Computed values

LiCd2InS4 [P2/m] / r2SCAN / modulus of elasticity in shear 14 GPa / E 37 GPa
HfZrN2 [P63/mmc] / r2SCAN / modulus of elasticity in shear 175 GPa / E 431 GPa
V2MoC3 [C2/m] / r2SCAN / modulus of elasticity in shear 215 GPa / E 529 GPa
GaZrNbO6 [P321] / r2SCAN / modulus of elasticity in shear 90 GPa / E 237 GPa
LaLu(CN2)3 [R3c] / r2SCAN / modulus of elasticity in shear 18 GPa / E 51 GPa
Ti2HgH [P4/nmm] / r2SCAN / modulus of elasticity in shear 37 GPa / E 101 GPa
Li2HgSiO4 [Pmn21] / r2SCAN / modulus of elasticity in shear 42 GPa / E 108 GPa
RbSc3Zr4B12O2 [P-6m2] / r2SCAN / modulus of elasticity in shear 156 GPa / E 367 GPa
Mn4VN5 [I4/mmm] / r2SCAN / modulus of elasticity in shear 128 GPa / E 324 GPa
Fe2Pd6B [Fm-3m] / r2SCAN / modulus of elasticity in shear 57 GPa / E 154 GPa
Li3PtAg5Sn3 [P3m1] / r2SCAN / modulus of elasticity in shear 22 GPa / E 59 GPa
K2CeO3 [C2/m] / r2SCAN / modulus of elasticity in shear 32 GPa / E 84 GPa